r2SCAN+SOC gives N-site C (C_N) (next to 3 Nb and 3 Zr) in ordered Hf0.5Zr0.5NbN2 (No. 187) (1/16 substitution) (remark: doubtful: it includes the strain energy of another functional's geometry) a substitution energy E_sub of 1.45 eV.
r2SCAN+rVV10 gives Cd-site Mn (Mn_Cd) (site 2 of 4) in Cd4Mg2S5Se (No. 8) (1/12 substitution) (remark: doubtful: it includes the strain energy of another functional's geometry) a substitution energy E_sub of -0.54 eV.
DFT (PBEsol) predicts that S-site Cl (Cl_S) (next to 1 Cu and 2 Pt) in lisiguangite (BiPtCuS3) (1/24 substitution) has a substitution energy E_sub of 0.74 eV.
hybrid DFT (HSE06) predicts that Pb substituting for In in Sc6In2O (Fm-3m) (1 in 8) has a substitution energy E_sub of 0.23 eV.
DFT (PBEsol) predicts that O-site S (S_O) (site 1 of 3) in Cr2ScRbO8 (No. 12) (1/24 substitution) has a substitution energy E_sub of 2.87 eV.
DFT (PBEsol) gives O-site Se (Se_O) (next to 2 Ge and 1 Sn) in ordered Sn0.5Ge0.5O2 (No. 65) (1/16 substitution) a substitution energy E_sub of 4.80 eV.
DFT (PBEsol) gives Ni-site Au (Au_Ni) in NiZr5Sb3 (No. 193) (1/4 substitution) a substitution energy E_sub of -0.18 eV.
DFT (r2SCAN) predicts that Zr-site Nb (Nb_Zr) (site 1 of 3) in TiZr5N6 (No. 12) (1/15 substitution) (remark: doubtful) has a substitution energy E_sub of 1.48 eV.
hybrid DFT (HSE06) predicts that Bi-site Sn (Sn_Bi) in Sc2PBi (No. 194) (1/8 substitution) has a substitution energy E_sub of 0.61 eV.
r2SCAN+rVV10 gives Te-site I (I_Te) (site 2 of 7) in ordered GeSb2Se0.5Te3.5 (No. 6) (1/14 substitution) a substitution energy E_sub of 0.15 eV.
DFT (PBEsol) predicts that Ga-site Zn (Zn_Ga) in GaZr4Sb (No. 124) (1/4 substitution) has a substitution energy E_sub of 1.08 eV.
hybrid DFT (HSE06) gives P-site Sb (Sb_P) (site 3 of 3) in Ni4La2GeP3 (No. 35) (1/9 substitution) a substitution energy E_sub of 0.63 eV.